Computed values

PBEsol gives a (010)-oriented NiCu$_5$Al$_4$ surface in Cm (4.1 Å thick layer) an electron work function of 4.65 eV. PBEsol gives a (100)-oriented AgInBi surface in Immm (6.2 Å thick layer) an electron work function of 3.95 eV. r²SCAN+SOC gives a (100)-oriented BaAg$_4$Sb$_2$ surface in P4$_2$/mnm (4.2 Å thick layer) an electron work function of 3.95 eV. MS-PBEl predicts that the (110) surface of CaYPt2 in P4/mmm (4.9 Å film) has an electron work function of 2.75 eV. BEEF-vdW predicts that the (100) surface of Zr2AlSi2 in Immm (7.7 Å film) has an electron work function of 4.40 eV. r2SCAN gives a (10$\bar{1}$0)-oriented Hf$_2$ZrMo$_3$N$_6$ surface in P$\bar{6}$2m (8.8 Å thick layer) an electron work function of 4.13 eV. r2SCAN gives a (11$\bar{2}$0)-oriented Ca$_2$LaN$_2$ surface in R$\bar{3}$m (3.7 Å thick layer) an electron work function of 1.82 eV. LDA predicts that the (110) surface of Y6AsN2S2 in C2/m (5.3 Å film) has an electron work function of 3.10 eV. TM gives a (10$\bar{1}$0)-oriented Mg$_3$Ir$_2$PtIn$_3$ surface in P$\bar{6}$2m (19.7 Å thick layer) an electron work function of 4.12 eV. r2SCAN gives the (110) surface of Sc2PtPd in Fm-3m (6.9 Å film) an electron work function of 3.73 eV. When Ag (phase not stated) is measured, the work function is 4.26 eV (polycrystal, not well substantiated, photoelectric). PBEsol predicts that a (11$\bar{2}$0)-oriented 4H-elemental silver surface in P6$_3$/mmc (4.3 Å thick layer) has an electron work function of 4.41 eV. r2SCAN gives the (11-20) surface of La2AuZnSi2 in P-6m2 (4.3 Å film) an electron work function of 3.36 eV. HSE12s predicts that a (10$\bar{1}$1)-oriented Mo$_2$Al surface in P$\bar{3}$m1 (4.4 Å thick layer) has an electron work function of 3.80 eV. PBEsol gives a (001)-oriented Ti$_3$W surface in Cmcm (4.4 Å thick layer) an electron work function of 4.06 eV. PBEsol predicts that a (010)-oriented Ca$_3$Pd$_2$Sn$_3$ surface in C2/m (4.6 Å thick layer) has an electron work function of 3.51 eV. r2SCAN gives a (101)-oriented IrNi$_5$Zn$_4$ surface in P4/mmm (7.8 Å thick layer) an electron work function of 4.31 eV. r2SCAN predicts that the (100) surface of LaNi2BiAs in P4/nmm (4.4 Å film) (remark: doubtful: the cells may differ in a second way, such as a distortion that only some of them made, so their differences needn't come from the stated change) has an electron work function of 4.05 eV. HISS predicts that a (001)-oriented Zn$_2$ZrGe$_2$ surface in Cmcm (7.6 Å thick layer) has an electron work function of 4.72 eV. SG4 predicts that a (010)-oriented film of MgPdF$_4$ (~13 Å thick ({110} of the parent tetragonal lattice), outermost F replaced by H) has an electron work function of 5.73 eV. optB88-vdW predicts that an ultrathin sheet of AuBi$_2$F$_{12}$ in P$\bar{1}$ (number of layers: 1) has an electron work function of 9.86 eV. LDA predicts that a (110)-oriented Sc$_2$NiGa surface in P4/mmm (9.1 Å thick layer) has an electron work function of 3.94 eV. HSE06 gives a (100)-oriented BaIrRhB$_2$ surface in I$\bar{4}$m2 (3.9 Å thick layer) an electron work function of 4.32 eV. HSE06 predicts that a (10$\bar{1}$1)-oriented Ni$_3$Sn$_2$ surface in R$\bar{3}$m (13.2 Å thick layer) has an electron work function of 4.43 eV. r2SCAN gives a (001)-oriented ScAu$_8$Ga$_2$ surface in P$\bar{1}$ (14.8 Å thick layer) an electron work function of 4.67 eV. r²SCAN+SOC predicts that a (110)-oriented BaSr$_4$Ca$_8$ surface in C2/m (10.3 Å thick layer) has an electron work function of 2.66 eV. WC predicts that a (11$\bar{2}$0)-oriented Au$_3$AgZn$_4$ surface in R$\bar{3}$m (6.6 Å thick layer) has an electron work function of 4.68 eV. HSE06 gives a (110)-oriented film of MgIr$_4$ (~13 Å thick ({210} of the parent cubic lattice), outermost Ir replaced by Pt) an electron work function of 5.25 eV. HSE06 gives a (110)-oriented La$_3$Ru$_2$Cu$_4$ surface in C2/m (7.8 Å thick layer) an electron work function of 2.96 eV. r2SCAN gives a (11$\bar{2}$0)-oriented Ba$_6$NiCu surface in P$\bar{3}$1c (7.6 Å thick layer) an electron work function of 2.26 eV. r²SCAN+rVV10 predicts that a (110)-oriented NbRh surface in Pmma (5.1 Å thick layer) has an electron work function of 4.15 eV. LDA gives a (11$\bar{2}$0)-oriented Ti$_2$CAs surface in R$\bar{3}$m (7.9 Å thick layer) an electron work function of 4.37 eV. PBEsol gives a (101)-oriented Mg$_2$Y$_3$ surface in P4/mmm (10.9 Å thick layer) an electron work function of 3.23 eV.